DFT results

gas-phase reaction RhCp(chd) + H2 → RhH(chd) + CpH, chd: 1,3-cyclohexadiene / ωB97M-V//PBE0-D3(BJ) (remark: not checked against measurements) / reaction enthalpy at 298 K: 232.3 kJ/mol / Gibbs energy of reaction at 298 K and 1 bar: 211 kJ/mol / Gibbs energy of reaction at 500 K and 1 bar: 197 kJ/mol / Gibbs energy of reaction at 700 K and 1 bar: 183 kJ/mol
gas-phase abstraction Pt(acac)2 + OH → Pt(CH3C(O)CHC(CH2)O)(acac) + H2O, acac: acetylacetonate / ωB97M-V//ωB97X-D3(BJ) (remark: this method missed its lab check on transition metals' reaction enthalpies) / reaction enthalpy at 298 K: -94.3 kJ/mol / Gibbs energy of reaction at 100 °C and 1 bar: -99.6 kJ/mol / Gibbs energy of reaction at 200 °C and 1 bar: -101.3 kJ/mol / Gibbs energy of reaction at 300 °C and 1 bar: -103.2 kJ/mol / Gibbs energy of reaction at 400 °C and 1 bar: -105.1 kJ/mol
gas-phase reaction WF6 + Si(NH2)3 → WF5 + SiF(NH2)3, second reactant: a molecular model of a K centre, which is a threefold Si with an unpaired electron; surface modeled: silicon nitride / PW6B95-D3(BJ)//ωB97X-D3(BJ) (remark: not checked against measurements; the pair has a much lower bound form, so the molecule may stay on the site instead; strong spin-orbit coupling is left out) / reaction enthalpy at 298 K: -183.7 kJ/mol
gas-phase reaction HfMe4 + H2S → HfMe3(SH) + CH4 / r2SCAN-D4//PBE0-D3(BJ) (remark: not checked against measurements; a structure keeps a stray imaginary mode) / reaction enthalpy at 298 K: -143.2 kJ/mol
the gas-phase reaction Al(CH3CH(CH3)O)(CH3)2 → Al(CH3CH(CH3)O)(CH3) + CH3 / RPBE//PBE0-D3(BJ) (remark: not checked against measurements) / reaction enthalpy at 298 K: 303.4 kJ/mol
the gas-phase oxygen transfer Pt(CH3)2(cod) + N2O → PtO(CH3)2(cod) + N2, cod: 1,5-cyclooctadiene / ωB97M-V//ωB97X-D3(BJ) (remark: this method missed its lab check on transition metals' reaction enthalpies; a species has a lower, rearranged form) / reaction enthalpy at 298 K: 50.3 kJ/mol / Gibbs energy of reaction at 100 °C and 1 bar: 50.3 kJ/mol / Gibbs energy of reaction at 200 °C and 1 bar: 50.1 kJ/mol / Gibbs energy of reaction at 300 °C and 1 bar: 50.0 kJ/mol / Gibbs energy of reaction at 400 °C and 1 bar: 49.7 kJ/mol
gas-phase reaction Ta(NEtMe)5 + H2S → Ta(NEtMe)4(SH) + HNEtMe / PBE0-D3(BJ) (remark: not checked against measurements) / reaction enthalpy at 298 K: -46.1 kJ/mol / reaction entropy at 298 K and 1 bar: 44 J/(mol K)
the gas-phase reaction Mo(NtBu)2Et2 → Mo(NtBu)2HEt + C2H4 / ωB97M-V//PBE0-D3(BJ) (remark: not checked against measurements) / reaction enthalpy at 298 K: 105.6 kJ/mol / Gibbs energy of reaction at 298 K and 1 bar: 60 kJ/mol / Gibbs energy of reaction at 500 K and 1 bar: 28 kJ/mol / Gibbs energy of reaction at 700 K and 1 bar: -4 kJ/mol
gas-phase ligand exchange between NbCl₅ and Al(C₂H₅)₃ to form Nb(C₂H₅)Cl₄ and Al(C₂H₅)₂Cl / ωB97M-V//ωB97X-D3(BJ) (remark: not checked against measurements) / reaction enthalpy at 298 K: -77.6 kJ/mol / Gibbs energy of reaction at 100 °C and 1 bar: -81.8 kJ/mol / Gibbs energy of reaction at 200 °C and 1 bar: -83.3 kJ/mol / Gibbs energy of reaction at 300 °C and 1 bar: -84.9 kJ/mol / Gibbs energy of reaction at 400 °C and 1 bar: -86.5 kJ/mol
gas-phase reaction Ru(EtCp)2 + H2O → Ru(EtCp)(OH) + EtCpH / CCSD(T)//PBE0-D3(BJ) (remark: not checked against measurements) / reaction enthalpy at 298 K: 283.3 kJ/mol
the gas-phase reaction MoOF4 + SiH(NH2)3 → MoH(O)F3 + SiF(NH2)3, second reactant: a molecular model of a hydride on nitride; surface modeled: silicon nitride / CCSD(T)//ωB97X-D3(BJ) (remark: not checked against measurements) / reaction enthalpy at 298 K: -60.6 kJ/mol
gas-phase reaction ZnH(SiMe3) → Zn + SiHMe3 / PBE0-D3(BJ) (remark: not checked against measurements) / reaction enthalpy at 298 K: -13.2 kJ/mol / reaction entropy at 298 K and 1 bar: 106 J/(mol K)
gas-phase reaction HfF3 → HfF2 + F / ωB97M(2)//PBE0-D3(BJ) (remark: not checked against measurements) / reaction enthalpy at 298 K: 643.0 kJ/mol
gas-phase reaction cyclo[C(CH2CH3)(SiH3)CHCHCHCH] → cyclo[C(SiH3)CHCHCHCH] + C2H5 / RPBE//PBE0-D3(BJ) / reaction enthalpy at 298 K: 235.9 kJ/mol
gas-phase oxidative addition of NH₃ to MoCl₄ to form MoH(NH₂)Cl₄ / r2SCAN-D4//ωB97X-D3(BJ) (remark: the same calculation in ωB97M-V missed its lab check on transition metals' reaction enthalpies; a species has a lower, rearranged form) / reaction enthalpy at 298 K: 77.3 kJ/mol
gas-phase reaction Zr(N(CH3)2)4 + SiH3NHSiH3 → Zr(N(SiH3)2)(N(CH3)2)3 + HN(CH3)2, second reactant: a molecular model of an imide bridge; surface modeled: silicon nitride / ωB97M-V//ωB97X-D3(BJ) (remark: not checked against measurements) / reaction enthalpy at 298 K: -33.1 kJ/mol / Gibbs energy of reaction at 100 °C and 1 bar: -26.4 kJ/mol / Gibbs energy of reaction at 200 °C and 1 bar: -25.5 kJ/mol / Gibbs energy of reaction at 300 °C and 1 bar: -24.6 kJ/mol / Gibbs energy of reaction at 400 °C and 1 bar: -23.9 kJ/mol